aminated monoclinic HfO2(001) slab with 3.8 NH2 and 3.8 OH per nm², both in bridge sites, surface Hf atom (bonded to 5 O, and to 2 O of the adsorbate; 1.3 Å below the adsorbate-free surface's top heavy atom) beside reacted CO2 (turned into CH2NO2 (with NH2 from the slab, on Hf)), coverage 0.95 per nm² by PBEsol ΔSCF on r2SCAN+rVV10 geometries (remark: its lab check passed, but had no case like this; the surface is metastable, as it has a lower form; other products may be lower; less sure for a transition metal in a compound) => XPS chemical shift of Hf 4f7/2 from the substrate component -0.01 eV